initially clean MgO(100) with 2.8 nm⁻² of O replaced, each by 2 Cl, lateral cell area of 1.41 nm² by r2SCAN+rVV10 (remark: a rebuilt layer, which a real surface needn't reach; from a provisional projection) → mean Cl-Mg ICOHP (added Cl bonded to 2 Mg) -1.43 eV, mean Cl-Mg bond order ICOBI (added Cl bonded to 2 Mg) 0.19